DFT results

compound & system & functional & remark & fixed-geometry +2 → +1 level above the valence-band edge of 4H-SiC [eV] & energy gained by relaxing the defect in charge state +1 from the geometry of charge state +2 [eV] & mass-weighted structural difference between the equilibrium geometries in charge states +2 and +1 [amu^½ Å] \\
\hline
vacant O site near the interface of SiO2 on 4H-SiC (0001) and (000-1) & amorphous SiO2 on 4H-SiC(000-1) (C face), interface no. 2, 2.5 Å from the interface into the SiO2, site with 2 Si nearest neighbours & HSE06 & one site in one model; a metastable level; this method missed its lab check; includes rebonding & 3.09 & 2.15 & 9.8 \\